- 5-layer stack of WSe2 in AbA BcB CaC BcB AbA stacking, atomic planes listed from the bottom, A/B/C for anions and a/b/c for cations: rev-vdW-DF2 with spin-orbit coupling (remark: not checked against measurements) avg. ESP at layer 2 atoms minus avg. ESP at layer 1 atoms (bottom-up numbering) -42.4 mV, avg. ESP at layer 3 atoms minus avg. ESP at layer 2 atoms (bottom-up numbering) -50.7 mV, avg. ESP at layer 4 atoms minus avg. ESP at layer 3 atoms (bottom-up numbering) 50.7 mV, avg. ESP at layer 5 atoms minus avg. ESP at layer 4 atoms (bottom-up numbering) 42.4 mV
- 5-layer stack of BN in Ab Ca Ab Ba Ab stacking, atomic planes listed from the bottom, A/B/C for anions and a/b/c for cations: LDA (remark: not checked against measurements) avg. ESP at layer 2 atoms minus avg. ESP at layer 1 atoms (bottom-up numbering) -126.9 mV, avg. ESP at layer 3 atoms minus avg. ESP at layer 2 atoms (bottom-up numbering) 140.7 mV, avg. ESP at layer 4 atoms minus avg. ESP at layer 3 atoms (bottom-up numbering) 4.3 mV, avg. ESP at layer 5 atoms minus avg. ESP at layer 4 atoms (bottom-up numbering) -16.8 mV
- stack of α-In2Se3-type In2S3 (fourfold side down), α-In2Se3-type In2S3 (fourfold side down) and α-In2Se3-type In2S3 (fourfold side up) (bottom to top) in AbBcA BaAcB AcBbA stacking, atomic planes listed from the bottom, A/B/C for anions and a/b/c for cations: LDA (remark: not checked against measurements; rough, as the gap is nearly or fully closed) avg. ESP at layer 2 atoms minus avg. ESP at layer 1 atoms (bottom-up numbering) -1199.7 mV, avg. ESP at layer 3 atoms minus avg. ESP at layer 2 atoms (bottom-up numbering) 83.1 mV
- 3-layer H-MoTe₂ with AbA BaB AbA stacking, atomic planes listed from the bottom, A/B/C for anions and a/b/c for cations: optB86b-vdW (remark: not checked against measurements) avg. ESP at layer 2 atoms minus avg. ESP at layer 1 atoms (bottom-up numbering) 9.1 mV, avg. ESP at layer 3 atoms minus avg. ESP at layer 2 atoms (bottom-up numbering) -9.1 mV
- 3-layer MoSe₂ with AbA BcB CbC stacking, atomic planes listed from the bottom, A/B/C for anions and a/b/c for cations: LDA (remark: not checked against measurements) avg. ESP at layer 2 atoms minus avg. ESP at layer 1 atoms (bottom-up numbering) -51.7 mV, avg. ESP at layer 3 atoms minus avg. ESP at layer 2 atoms (bottom-up numbering) -16.1 mV
- 5-layer stack of MoS2 in AbA CaC BcB CaC AcA stacking, atomic planes listed from the bottom, A/B/C for anions and a/b/c for cations: rev-vdW-DF2 (remark: not checked against measurements) avg. ESP at layer 2 atoms minus avg. ESP at layer 1 atoms (bottom-up numbering) 71.3 mV, avg. ESP at layer 3 atoms minus avg. ESP at layer 2 atoms (bottom-up numbering) 62.1 mV, avg. ESP at layer 4 atoms minus avg. ESP at layer 3 atoms (bottom-up numbering) -62.2 mV, avg. ESP at layer 5 atoms minus avg. ESP at layer 4 atoms (bottom-up numbering) -10.2 mV
- 4-layer WS₂ slab in the AbA-BcB-CaC-AcA configuration, atomic planes listed from the bottom, A/B/C for anions and a/b/c for cations: HSE06 on r2SCAN+rVV10 geometries (remark: not checked against measurements) avg. ESP at layer 2 atoms minus avg. ESP at layer 1 atoms (bottom-up numbering) -42.0 mV, avg. ESP at layer 3 atoms minus avg. ESP at layer 2 atoms (bottom-up numbering) -49.5 mV, avg. ESP at layer 4 atoms minus avg. ESP at layer 3 atoms (bottom-up numbering) -6.5 mV
- a stack of α-In2Se3-type Ga2Se3 (fourfold side down), α-In2Se3-type Ga2Se3 (fourfold side down) and α-In2Se3-type Ga2Se3 (fourfold side up) (bottom to top) in AbBcA BcCaB CbAaC stacking, sites lettered from the bottom, anions in capitals: rev-vdW-DF2 (remark: not checked against measurements; rough, as the gap is nearly or fully closed) avg. ESP at layer 2 atoms minus avg. ESP at layer 1 atoms (bottom-up numbering) -874.7 mV, avg. ESP at layer 3 atoms minus avg. ESP at layer 2 atoms (bottom-up numbering) 73.7 mV
- 4-layer stack of WSi2N4 in AbBcBbA BcCaCcB AbBcBbA BcCaCcB stacking, atomic planes listed from the bottom, A/B/C for anions and a/b/c for cations: LDA (remark: not checked against measurements) avg. ESP at layer 2 atoms minus avg. ESP at layer 1 atoms (bottom-up numbering) 137.3 mV, avg. ESP at layer 3 atoms minus avg. ESP at layer 2 atoms (bottom-up numbering) -133.6 mV, avg. ESP at layer 4 atoms minus avg. ESP at layer 3 atoms (bottom-up numbering) 132.3 mV
- 3-layer stack of InSe in AbbA BccB AbbA stacking, atomic planes listed from the bottom, A/B/C for anions and a/b/c for cations: HSE06 on r2SCAN+rVV10 geometries (remark: not checked against measurements) avg. ESP at layer 2 atoms minus avg. ESP at layer 1 atoms (bottom-up numbering) 12.3 mV, avg. ESP at layer 3 atoms minus avg. ESP at layer 2 atoms (bottom-up numbering) -12.3 mV
- a stack of α-In2Se3 (fourfold side down), α-In2Se3 (fourfold side down) and α-In2Se3 (fourfold side up) (bottom to top) in AbBcA BaAcB AcBbA stacking, sites lettered from the bottom, anions in capitals: LDA (remark: not checked against measurements; rough, as the gap is nearly or fully closed) avg. ESP at layer 2 atoms minus avg. ESP at layer 1 atoms (bottom-up numbering) -844.8 mV, avg. ESP at layer 3 atoms minus avg. ESP at layer 2 atoms (bottom-up numbering) 86.4 mV
- a 3-layer stack of MoSi2N4 in AbBcBbA BcCaCcB CaAbAaC stacking, sites lettered from the bottom, anions in capitals: rev-vdW-DF2 with spin-orbit coupling (remark: not checked against measurements) avg. ESP at layer 2 atoms minus avg. ESP at layer 1 atoms (bottom-up numbering) 136.8 mV, avg. ESP at layer 3 atoms minus avg. ESP at layer 2 atoms (bottom-up numbering) 131.7 mV